When Ba2SnTiO6 (Fm-3m, #225) is calculated with HSE03, the calculated direct gap Eg,dir is 4.274 eV.

When Cs4MgAs2Cl12 (R-3m, #166) (-0.5% biaxial strain in the (10-10) plane) is calculated with PBE+D3(BJ), the calculated direct gap Eg,dir is 3.133 eV.

We ran rev-vdW-DF2 on 2H-WSe2 (+1.5% biaxial strain in the (0001) plane, other dimensions held) and found that its average nearest-neighbour interatomic distance is 2.556 Å, its shortest W–X distance (X in the first shell) is 2.556 Å and its maximum distance from W to its first-shell neighbors is 2.556 Å.

We ran LDA on body-centered cubic Ta and found that its density of states within about 0.2 eV of the Fermi energy is 1.263 states/eV per atom and its mean carrier speed at the Fermi energy is 6.406 10⁵ m/s.